MgTaRh2 [P4/mmm] / PET-OMat-S (machine-learned potential) (remark: without LO-TO splitting) / highest zone-center phonon 282 cm⁻¹
SrCaCd2 [No. 225], on the lattice of SrCaAg2 / PET-MAD-S 1.6 (machine-learned potential) (remark: without LO-TO splitting) / highest zone-center phonon 175 cm⁻¹
MgCu2SnSe3Te [Cm] / DFT (PBEsol) (remark: without LO-TO splitting) / highest zone-center phonon 287 cm⁻¹
ZrRhPdAu [No. 47], -0.8% uniaxial strain along [010] / DFT (PBEsol) (remark: without LO-TO splitting) / highest zone-center phonon 200 cm⁻¹
Y3AuZn2 [No. 164] / DFT (PBEsol) (remark: without LO-TO splitting) / highest zone-center phonon 164 cm⁻¹
CdGa4Sb4Se [No. 160] / PET-OMAD-S (machine-learned potential) (remark: without LO-TO splitting) / highest zone-center phonon 236 cm⁻¹
PoO2 [No. 225], +3% biaxial strain in the (001) plane, other dimensions held / DFT (r2SCAN) (remark: without LO-TO splitting) / highest zone-center phonon 448 cm⁻¹
SrAuSi [No. 194] / MACE-MPA-0 (machine-learned potential) (remark: without LO-TO splitting) / highest zone-center phonon 211 cm⁻¹
CsTaO3 [Cmmm] / DFT (PBEsol) (remark: without LO-TO splitting) / highest zone-center phonon 691 cm⁻¹
InAuSb2 [Pmm2] / PET-OMAD-S (machine-learned potential) (remark: doubtful: the cells may differ in a second way, such as a distortion that only some of them made, so their differences needn't come from the stated change; without LO-TO splitting) / highest zone-center phonon 145 cm⁻¹
Rb2NaAuO [No. 123] / PBEsol+D3 (remark: without LO-TO splitting) / highest zone-center phonon 447 cm⁻¹
W3Ti [No. 123] / DFT (PBEsol) (remark: without LO-TO splitting) / highest zone-center phonon 303 cm⁻¹